DFT results

O-vacancy defect with SH added, near the a-SiO2/a-InGaZnO4 heterointerface, at a depth of 0.8 Å in amorphous InGaZnO4 from interface 1 / r2SCAN meta-GGA (remark: one site in one model; a lower structure may be missing; the passivant doesn't stay bonded at the defect; includes a wider rearrangement of the stack; not checked against measurements) / binding energy (positive if bound) relative to a free SH radical, charge +2 before and after 2.27 eV / binding energy of SH relative to the free radical (Fermi energy at the a-InGaZnO4 conduction-band minimum, positive if favourable) 3.43 eV